DFT results

CsTcO(OH)F2 (No. 57) by r2SCAN → computed least direct gap 1.85 eV
CsPdSb (P4/nmm) by PBE → volume 44.0 Å³/atom
H3B7O9 (No. 146) by PBE → formation energy -1.85 eV/atom
Ag3VO4 (C2/c) by HSE06 → computed band gap 2.05 eV
CaPtSi (No. 14) by r2SCAN → magnetic moment 0.00 μB/atom
Li3CrH2O2 (No. 139) by PBE0 → magnetic moment 0.00 μB/atom
FeNiAl2Si (P3m1) by r2SCAN → magnetic moment 0.24 μB/atom
GdHfN2 (No. 227) by PBE → volume 13.3 Å³/atom
ThNBr (P4/nmm) by HSE06+D3 → formation energy -2.19 eV/atom
LiOH·H2O (No. 31) by HSE06 → computed least direct gap 6.97 eV
YbRhAs (No. 189) by r2SCAN → volume 18.0 Å³/atom
RbGd2F7 (No. 12) by PBE → largest atomic moment 6.80 μB, magnetisation 0.00 T, lead of parallel spins over the best other order -1 meV per magnetic atom